Computed values

compound  space group  case  method  calculated Eg [eV]  measured
ScIn₂AlGaN₅  Cm, No. 8  -  HSE06 hybrid DFT  2.45  -
Pd₂Si  P6̄2m, No. 189  uniaxially strained by +0.75% along [112̄0]  DFT (PBEsol)  0.00  unstrained Pd2Si (P-62m): band gap = 0 eV (a metal, no gap)
Sc₂PSbO₈  Cmmm, No. 65  -  HSE06 hybrid DFT  2.88  -
LaPd₄Zn  P6̄m2, No. 187  -  HSE06 hybrid DFT  0.00  -
CaNiSi₃  Cmmm, No. 65  -  HSE06 hybrid DFT  0.00  -
CdZnTe₂  Pmm2, No. 25  -  DFT (PBEsol)  0.82  -
Co₂NiPt₂  R3m, No. 160  -  DFT (PBEsol)  0.00  -
VSi₄  Im3̄m, No. 229  -  PBEsol+DMFT  0.00  -